{"compound": "ZnF3", "space_group": "Pm-3m, No. 221", "method": "r2SCAN", "permittivity at 633 nm (ε1)": -4.5, "permittivity at 633 nm (ε2)": 2.3}
{"compound": "RhZr6Br15", "space_group": "Im-3m, No. 229", "method": "r2SCAN+rVV10 shifted to the HSE06 gap", "direct absorption at 589 nm [per μm]": 16, "efficiency of an ideal solar cell 0.5 μm thick by direct absorption [%]": 30.6}
{"compound": "CoGe2", "space_group": "C2/m, No. 12", "method": "r2SCAN", "reflectance (450 nm) [%]": 50, "reflectance (550 nm) [%]": 52, "reflectance (633 nm) [%]": 52, "reflectance (650 nm) [%]": 51}
{"compound": "K2LiCuH4", "space_group": "Fddd, No. 70", "method": "r2SCAN", "mean electron mass [electron masses]": 0.49}
{"compound": "BiGaCr2S6", "space_group": "P2_1/m, No. 11", "method": "r2SCAN", "mean electron mass [electron masses]": 3.50}
{"compound": "LaCoGe2", "space_group": "Cmmm, No. 65", "method": "r2SCAN", "plasma frequency [eV]": 2.58, "rms Fermi velocity [×10⁵ m/s]": 3.72, "resistivity times mean free path [×10⁻¹⁶ Ω m²]": 31.4, "lowest plasma frequency [eV]": 1.25, "highest plasma frequency [eV]": 3.51, "resistivity times mean free path along best axis [×10⁻¹⁶ Ω m²]": 18.9}
{"compound": "Ba4FeTaO8", "space_group": "Cmmm, No. 65", "method": "r2SCAN+U", "bulk modulus [GPa]": 111}
{"compound": "MnAl2I8", "space_group": "C2/m, No. 12", "method": "r2SCAN+U+rVV10", "electron density of states mass [m_e]": 1.2, "effective density of conduction states at 300 K [per cm³]": 3.3e+19, "distance to the next conduction band of its spin [eV]": 0.18, "hole mass [m_e]": 3.7, "hole density of states mass [m_e]": 4.1, "effective density of valence states at 300 K [per cm³]": 2e+20}
{"compound": "IrGeAs", "space_group": "P2_1/c, No. 14", "method": "r2SCAN", "states at Fermi level with spin-orbit coupling [per eV per atom]": 0.02}
{"compound": "defect chalcopyrite CdAl2Te4", "space_group": "I-4", "method": "r2SCAN + spin-orbit coupling", "valence split off energy [eV]": 0.81, "valence spin splitting [meV]": 0.00, "conduction spin splitting [meV]": 0.00, "conduction spin splitting coefficient α [eV Å]": 0.23}
{"compound": "V2O5", "space_group": "Pnma, No. 62", "method": "r2SCAN+rVV10", "mean Bader charge (V) [e]": 2.28, "mean Bader charge (O) [e]": -0.91}
{"compound": "CuPdRh2O6", "space_group": "Cmmm, No. 65", "method": "r2SCAN+U", "unscreened plasma energy of free electrons [eV]": 1.59, "least unscreened plasma energy over polarisations [eV]": 0.73, "lowest plasmon [eV]": 9.55, "sunlight absorbed by an opaque piece [%]": 66, "daylight through a 10 nm film [%]": 51, "width of hyperbolic range [eV]": 0.00}
{"compound": "perovskite NaNiF3", "method": "r2SCAN+U", "mean Bader basin volume (Na) [Å³]": 7.9, "mean Bader basin volume (Ni) [Å³]": 8.7, "mean Bader basin volume (F) [Å³]": 13.3}
{"compound": "AuSb", "space_group": "Fm-3m, No. 225", "method": "r2SCAN", "shear modulus [GPa]": 23.6, "Young's modulus [GPa]": 65.2, "Poisson ratio": 0.38, "density [g/cm³]": 11.4, "hydrostatic bulk modulus [GPa]": 93.8, "universal anisotropy index": 6.9}
{"compound": "Sc5ZrNi6", "space_group": "Cmmm", "method": "r2SCAN", "shear modulus [GPa]": 49.1, "Young's modulus [GPa]": 130, "Poisson ratio": 0.32, "density [g/cm³]": 5.87, "hydrostatic bulk modulus [GPa]": 120, "universal anisotropy index": 0.00}
{"compound": "Ca10Sn6F", "space_group": "I-42m", "method": "r2SCAN", "electrons per atom (filled shells, Sn 5s)": 1.7, "band centre from the Fermi level (filled shells, Sn 5s) [eV]": -6.72, "electrons per atom (filled shells, Sn 5p)": 4.1, "band centre from the Fermi level (filled shells, Sn 5p) [eV]": -1.31, "electrons per atom (filled shells, F 2p)": 5.8, "band centre from the Fermi level (filled shells, F 2p) [eV]": -7.26}